Computed values

MACE-MPA-0 (machine-learned potential) gives Ta$_2$MnFe (P4/mmm, No. 123) an enthalpy of formation of -0.24 eV atom⁻¹.
PET-MAD-S 1.6 (machine-learned potential) predicts that PbZnSSe (Pmm2, No. 25) has a cell volume per atom of 25.9 Å^3/atom.
MACE-MPA-0 (machine-learned potential) gives Sn2GeSiO8 (I-4) a cell volume per atom of 10.4 Å^3/atom.
PBE+D3(BJ) gives CuF (P63mc) (remark: doubtful: the gap is so narrow that the bands may be crossed or inverted) a calculated lowest direct bandgap of 0.428 eV.